Calculated properties

At the DFT (PBE) level, the (001) surface plane of FeSi-type ruthenium monosilicide (7.0 Å film) shows a work function φ of 4.58 eV.

At the DFT (PBE) level, ordered W₀.₂₅Mo₀.₇₅N [P6̄m2, No. 187] shows a D(E) averaged from about 0.4 eV below to about 0.4 eV above EF of 0.387 states/eV per atom.

At the DFT (PBE) level, a neutral Sn-on-Si antisite in Mg2SnSiN4 [I-4] (40-atom cell) shows a calculated largest Eg near the Fermi energy of 1.943 eV and a calculated E_LUMO − E_HOMO of 1.943 eV.

At the DFT (PBEsol) level, the (11-20) surface of RhCo [P-6m2] (5.2 Å film) shows a magnetization M of 1.42 μB/atom.

At the DFT (LDA) level, O substituting for N (site 2 of 6) in HfTi4VN6 [P3m1] (16.7% O) shows a D(E) averaged from about 0.4 eV below to about 0.4 eV above EF of 0.460 states/eV per atom.

At the PBE+D3(BJ) level, W₃MoS₂Se₆ [P3m1, No. 156] shows a unit-cell parameter a of 3.246 Å and a c-axis lattice parameter of 25.22 Å.

At the DFT (PBE) level, cubic copper diselenide shows a D(E) averaged from about 0.4 eV below to about 0.4 eV above EF of 0.569 states/eV per atom.

According to DFT (r2SCAN), BiS₂ (bismuth disulfide) [C2/m, No. 12] has a V/N of 25.0 Å3/atom.

According to r2SCAN+D3(BJ)-ATM, the (100) surface of Ga2AlAs3 [Imm2] (4.0 Å film) has an electron affinity of 3.60 eV.

According to LAK, a neutral Ge_S center in Ge₃SSeTe [P3m1, No. 156] (24-atom cell, from the pure elements) (remark: doubtful: it includes the strain energy of another functional's geometry) has an E_f of 1.36 eV.

According to DFT (PBEsol), the (112̄0) surface plane of nickeline (nickel arsenide) [P6₃/mmc, No. 194] (7.3 Å film) (remark: doubtful: it includes the strain energy of another functional's geometry) has a surface energy σ of 1.14 J/m2.

According to DFT (PBE), Hf₂CN [P3̄m1, No. 164] has a calculated energy gap of 0.00 eV.

At the DFT (PBE) level, CuAlHfTiO₆ [R3, No. 146] shows a density of 6.484 g/cc, an average nearest-neighbor distance of 1.931 Å, a unit-cell parameter a of 5.176 Å, a c-axis lattice parameter of 13.67 Å, a mean separation ⟨d⟩ between titanium and its 6 closest neighbors of 2.016 Å and a mean separation ⟨d⟩ between hafnium and its 6 closest neighbors of 2.111 Å.

According to DFT (PBEsol), ZrMoN₂ [P6̄m2, No. 187] has a bulk modulus B0 of 305 GPa.

According to DFT (PBE), wolframite-type scandium niobate has a V/N of 11.9 Å3/atom.

At the DFT (r2SCAN) level, the (101̄0) surface plane of NiAl (nickel monoaluminide) [R3̄m, No. 166] (4.7 Å film) shows a D(E) averaged from about 0.2 eV below to about 0.2 eV above EF of 0.581 states/eV per atom.